First-principles data

We ran transition-state theory on CCSD(T)//PBE0-D3(BJ) on the gas-phase reaction SnH3(OH) → SnH2 + H2O (remark: not checked against measurements) and found that its base-10 logarithm of the high-pressure limiting rate constant (in s⁻¹) at 200 °C is -9.3, its base-10 logarithm of the high-pressure limiting rate constant (in s⁻¹) at 300 °C is -5.3 and its base-10 logarithm of the high-pressure limiting rate constant (in s⁻¹) at 400 °C is -2.6.